{"formula": "WNbGeSi3", "sg": "P4/mmm", "xc": "vdW-DF-cx", "density of states within about 0.4 eV of the Fermi energy [states/eV per atom]": 0.257}
{"formula": "Cd₄Mo", "sg": "#229", "case": "with the lattice vectors of MoIn₄", "xc": "MACE-MPA-0 (machine-learned potential)", "remark": "without LO-TO splitting", "top zone-centre optical mode [1/cm]": 241}